Simulation summary

CsFeSe2 (C2/m)
functional: hybrid DFT (HSE06)
theoretical minimum direct band gap: 2.32 eV

Ge2SiO6 (P2/m)
functional: hybrid DFT (HSE06)
theoretical minimum direct band gap: 4.65 eV

Zn2TeCl2 (P2_12_12_1)
functional: hybrid DFT (HSE06)
theoretical minimum direct band gap: 3.65 eV

Ba2SrTaO6 (I4/m)
functional: hybrid DFT (HSE06)
theoretical minimum direct band gap: 0.30 eV

Si2(CN2)N2 (Aea2)
functional: hybrid DFT (HSE06)
theoretical minimum direct band gap: 5.83 eV

RbFe2Br7 (C2)
functional: r2SCAN+rVV10
theoretical minimum direct band gap: 1.77 eV

Tl3LuI6 (C2)
functional: hybrid DFT (HSE06)
theoretical minimum direct band gap: 3.72 eV

FeOCl (Pmmn)
functional: r2SCAN+U+rVV10
theoretical minimum direct band gap: 2.16 eV